formula & case & method & remark & Q_Bader of C (ground state) [e] & Bader charge on C in the core-hole state, including the charge of the hole [e] & number of electrons gained by the adsorbate on core-hole formation from Bader analysis, which overestimates the charge transfer \\
\hline
Mo(110)-(2×1) with 0.5 ML of O in threefold hollow sites & C atom (bonded to 2 H, C and Al; C-C 1.53 Å, C-Al 2.03 Å) of intact adsorbed AlEt3, coverage 0.89 × 10¹⁴ cm⁻² & r2SCAN on r2SCAN+rVV10 geometries & at best metastable, as a reacted form is lower & -0.69 & -1.31 & 0.47 \\